First-principles data

solid Re(C5H4I)(CO)3 (C5H4I has SMILES Ic1cc[cH-]c1), crystallizing as discrete molecules in P212121, with Z = 4 for the primitive cell / rev-vdW-DF2 (remark: this method missed its lab check on differences between like compounds; probably too high, as the crystal has no thermal expansion or disorder; a very soft mode may overstate the entropy and pressure) / sublimation entropy at 298 K and 1 bar: 213 J/(mol K)
solid V(C11H21Si2)2 (C11H21Si2 has SMILES C[Si](C)(C)c1cc[c-]([Si](C)(C)C)c1), molecular crystal, space group C2/c, Z = 2 in the primitive cell / rev-vdW-DF2 (remark: this method missed its lab check on differences between like compounds; probably too high, as the crystal has no thermal expansion or disorder) / sublimation entropy at 298 K and 1 bar: 257 J/(mol K)
solid Fe(C7H6N)(C5H5) (C7H6N has SMILES N#CC[c-]1cccc1), molecular crystal, space group P21/c, Z = 4 in the primitive cell / rev-vdW-DF2 (remark: this method missed its lab check on differences between like compounds; probably too high, as the crystal has no thermal expansion or disorder) / sublimation entropy at 298 K and 1 bar: 209 J/(mol K)